DFT results

Y₅LaN₆ (space group C2/m) / PBEsol / modulus of rigidity (Hill average): 113.1 GPa / E_VRH: 275.5 GPa / ν_H: 0.218 / polycrystalline P-wave velocity: 7.123 km/s / S-wave velocity of the polycrystalline material: 4.280 km/s / Debye temperature (elastic): 572.0 K
GaIn3As2PSb (space group Cm) / LDA / modulus of rigidity (Hill average): 29.80 GPa / E_VRH: 76.80 GPa / ν_H: 0.288 / hardness (Vickers, empirical estimate): 4.500 GPa / polycrystalline P-wave velocity: 4.260 km/s / S-wave velocity of the polycrystalline material: 2.323 km/s
Rh2Ni4AlGe5 (space group I4/mmm) / PET-OMat-S (machine-learned potential) / modulus of rigidity (Hill average): 20.98 GPa / E_VRH: 60.10 GPa / C11: 179.9 GPa / C12: 129.3 GPa / C13: 134.5 GPa / C33: 170.6 GPa
Sc₂Ti₄C₃ (space group C2/m) / PET-MAD-S 1.6 (machine-learned potential) / modulus of rigidity (Hill average): 71.58 GPa / E_VRH: 177.7 GPa / ν_H: 0.241 / polycrystalline P-wave velocity: 7.225 km/s / S-wave velocity of the polycrystalline material: 4.220 km/s / Debye temperature (elastic): 570.5 K
SiO₂ (space group I4₁/amd) / PET-OMAD-S (machine-learned potential) / modulus of rigidity (Hill average): 155.9 GPa / E_VRH: 381.7 GPa / C11: 495.8 GPa / C12: 106.5 GPa / C13: 135.8 GPa / C33: 345.6 GPa; vs observed: SiO2 (amorphous): shear modulus 30 GPa; SiO2 (amorphous, fused quartz): Young's modulus 73 GPa
TiCo3Al2 (space group P4/mmm) / PET-OMat-S (machine-learned potential) / modulus of rigidity (Hill average): 74.24 GPa / E_VRH: 194.3 GPa / C11: 218.1 GPa / C12: 148.8 GPa / C13: 136.5 GPa / C33: 241.7 GPa
Ti₂CuSn (space group P4/mmm) / PET-OMat-S (machine-learned potential) / modulus of rigidity (Hill average): 49.30 GPa / E_VRH: 128.8 GPa / C11: 145.1 GPa / C12: 83.28 GPa / C13: 93.68 GPa / C33: 169.5 GPa
BaCaAgBi (space group F4̄3m) / MACE-MPA-0 (machine-learned potential) / modulus of rigidity (Hill average): 9.57 GPa / E_VRH: 25.38 GPa / C11: 45.61 GPa / C12: 13.74 GPa / C44: 6.71 GPa / ν_H: 0.326